HfPt₂NiSi₄ in Pm, neutral missing Hf atom, 32-atom cell, from the pure elements | LDA (remark: doubtful: it includes the strain energy of another functional's geometry) | formation enthalpy 2.6 eV
Y₃GaSi₃(010) surface in Imm2, 10.4 Å film | PBEsol | electronic density of states near the Fermi level (within about 0.2 eV) 0.608 states/eV per atom
CaPdCuZn in R3m, substitutional La impurity at the Ca site, 1 in 8 | SOGGA (remark: doubtful: it includes the strain energy of another functional's geometry) | substitution energy -0.4 eV
V₂W in P6₃/mmc, neutral missing vanadium atom (site 2 of 2), 36-atom cell, V-rich | PET-MAD-S 1.6 (machine-learned potential) | formation enthalpy 2.2 eV
Ba₂CuO₃ in Immm, substitutional Be impurity at the Cu site, 1 in 5 | r2SCAN+SOC (remark: doubtful: it includes the strain energy of another functional's geometry) | substitution energy -2.9 eV
Ag₅Cu(010) surface in Cm, 8.5 Å film | MEAM (force field) | surface formation energy 0.9 J m-2
Pb₄CdTe₅, (100) surface slab, about 8 Å thick ({322} on the underlying cubic axes), with Se for the outermost Te | PBEsol | calculated minimum direct band gap 0.594 eV
RuP₃ in P-1 | HSEsol | calculated minimum direct band gap 2.068 eV
CuZnRhO₄ in Imma, neutral Zn antisite on the Rh site, 28-atom cell | r2SCAN | average outward displacement of the defect's nearest neighbors 0.068 Å | greatest distance moved by any host atom 0.112 Å
CdZnTe2 in P-4m2, Hg substituting for Zn, 1 in 8 | HSE06 | a-axis lattice constant 4.519 Å | lattice parameter c 12.74 Å | mean distance between the dopant and its 4 nearest neighbours 2.829 Å | change in cell volume per atom 1.195 %
HgZn₅Se₃Te₃ in P3m1, neutral Se antisite on the Zn site (site 3 of 5), 36-atom cell, from the pure elements | MACE-MPA-0 (machine-learned potential) | formation enthalpy 2.4 eV
ZrNiGe(001) surface in Pnma, 14.6 Å film | r2SCAN+rVV10 | surface formation energy 2.7 J m-2